DFT results

According to HSE06-D3(BJ)//r2SCAN+rVV10 with a ωB97M-V cluster correction, the etch step (*Si)3SiCl + H2O(g) → (*Si)2SiCl(OH) + *SiH (H2O breaking the Si-Si back bond) on H-terminated Si(111) (one H per surface Si atom) (1.15 nm² cell) (remark: not checked against measurements) has an E_ads of the reactant (negative if bound) of -0.15 eV and a product energy minus the sum of the isolated reactant energies of 0.03 eV.